Formula  Symmetry  System  Method  Remark  Result
MgPb4S3Se2  #8  shear strain of +3% between the [001] and [010] directions  PET-OMAD-S (machine-learned potential)  -  energy relative to the unstrained cell 2.898 meV/atom; shear stress 1.221 GPa
MgZn4S3Se2  #160  (0001) plane strained biaxially by -1.6%  DFT (PBEsol)  -  calculated band gap 1.61 eV
TiSi3O8  #143  -  DFT (PBEsol)  -  volume 17.7 Å³ per atom
ZrSiO4  P-421m  -  DFT (LDA)  -  calculated smallest direct gap 2.516 eV
ZrCoSb  #216  at the lattice parameters of ZrCoBi  DFT (LDA)  -  lowest optical phonon at the zone centre (negative if imaginary) 192.6 cm⁻¹
marcasite-type RuSb2  Pnnm  -0.75% biaxial strain in the (100) plane  PET-OMat-S (machine-learned potential)  -  lowest optical phonon at the zone centre (negative if imaginary) 86.19 cm⁻¹
TiV2NbSi8  #25  -  MACE-MPA-0 (machine-learned potential)  without LO-TO splitting  highest zone-center phonon frequency 421 cm⁻¹
Ga2AlAs3  #115  (110) plane strained biaxially by +1.5%  PET-MAD-S 1.6 (machine-learned potential)  -  energy relative to the unstrained cell 3.339 meV/atom; mean in-plane stress, positive in tension 1.528 GPa